{"formula": "ilmenite-type LiNbO3", "case": "(0001) surface, 9.5 Å film", "xc": "optB88-vdW", "surface energy per unit area [J/m2]": 0.53}
{"formula": "MoSiC2", "sg": "No. 156", "case": "(11-20) surface, 6.2 Å film", "xc": "r²SCAN", "surface energy per unit area [J/m2]": 1.99}
{"formula": "Ni2InSb", "sg": "No. 31", "case": "(100) surface, 3.8 Å film", "xc": "AM05", "surface energy per unit area [J/m2]": 1.19}
{"formula": "TaW2", "sg": "No. 69", "case": "(001) surface, 13.5 Å film", "xc": "SevenNet-l3i5 (machine-learned potential)", "surface energy per unit area [J/m2]": 2.91}
{"formula": "Ag3O4", "sg": "No. 14", "case": "(010) surface, 13.8 Å film", "xc": "LDA", "remark": "doubtful: it includes the strain energy of another functional's geometry", "surface energy per unit area [J/m2]": 1.29}
{"formula": "sudburyite (PdSb)", "case": "(11-20) surface, 12.3 Å film", "xc": "MACE-MPA-0 (machine-learned potential)", "surface energy per unit area [J/m2]": 0.70}
{"formula": "TiO2-II", "sg": "No. 60", "case": "(100) surface, 9.2 Å film", "observed": "TiO2 (rutile, P42/mnm): mean surface energy = 2.2 J/m² (surface enthalpy)", "xc": "LDA", "surface energy per unit area [J/m2]": 1.68}
{"formula": "InAl6", "sg": "No. 12", "case": "(100) surface, 14.2 Å film", "xc": "PBE", "remark": "doubtful: it includes the strain energy of another functional's geometry", "surface energy per unit area [J/m2]": 0.73}
{"formula": "ScCoTe", "sg": "No. 216", "case": "(110) surface, 8.4 Å film", "xc": "PET-OMat-S (machine-learned potential)", "surface energy per unit area [J/m2]": 1.08}
{"formula": "wurtzite CdTe", "sg": "No. 186", "case": "(10-10) surface, 7.9 Å film", "xc": "LDA", "remark": "doubtful: it includes the strain energy of another functional's geometry", "surface energy per unit area [J/m2]": 0.31}
{"formula": "ZnSiAsSb", "sg": "No. 160", "case": "(11-20) surface, 4.1 Å film", "xc": "PBE", "surface energy per unit area [J/m2]": 0.45}
{"formula": "c-BP", "case": "(110) surface, 9.5 Å film", "xc": "LDA (VWN)", "remark": "doubtful: it includes the strain energy of another functional's geometry", "surface energy per unit area [J/m2]": 2.40}
{"formula": "ZrTiN", "sg": "No. 31", "case": "(100) surface, 4.8 Å film", "xc": "LDA", "surface energy per unit area [J/m2]": 2.67}
{"formula": "Re2RuPtSi2", "sg": "No. 31", "case": "(100) surface, 7.9 Å film", "xc": "SevenNet-0 (machine-learned potential)", "surface energy per unit area [J/m2]": 1.60}
{"formula": "CoNiSi4", "sg": "No. 12", "case": "(100) surface, 18.7 Å film", "xc": "PET-OMAD-S (machine-learned potential)", "surface energy per unit area [J/m2]": 1.49}
{"formula": "B2 NiMn", "case": "(110) surface, 8.1 Å film", "xc": "revPBE", "remark": "doubtful: it includes the strain energy of another functional's geometry", "surface energy per unit area [J/m2]": 1.81}
{"formula": "Ni3Sb4", "sg": "No. 12", "case": "(001) surface, 5.2 Å film", "xc": "PBEsol", "surface energy per unit area [J/m2]": 0.40}
{"formula": "SnGeTe2", "sg": "No. 12", "case": "(11-20) surface, 8.6 Å film", "xc": "PBEsol", "surface energy per unit area [J/m2]": 0.31}
{"formula": "CoPd", "sg": "No. 166", "case": "(11-20) surface, 5.4 Å film", "xc": "MEAM (force field)", "surface energy per unit area [J/m2]": 2.03}
{"formula": "YSc2N3", "sg": "P-3m1", "case": "(10-10) surface, 5.6 Å film", "xc": "AM05", "remark": "doubtful: it includes the strain energy of another functional's geometry", "surface energy per unit area [J/m2]": 3.26}
{"formula": "W2MoSi6", "sg": "No. 21", "case": "(001) surface, 13.3 Å film", "xc": "PBE", "surface energy per unit area [J/m2]": 1.99}
{"formula": "MoMn", "sg": "No. 65", "case": "(010) surface, 8.5 Å film", "xc": "PBEsol", "surface energy per unit area [J/m2]": 2.91}
{"formula": "Co2NiSi6", "sg": "No. 139", "case": "(100) surface, 7.6 Å film", "xc": "PBE", "surface energy per unit area [J/m2]": 1.58}
{"formula": "InAlPSb", "sg": "R3m", "case": "(11-20) surface, 4.3 Å film", "xc": "PBE", "surface energy per unit area [J/m2]": 0.28}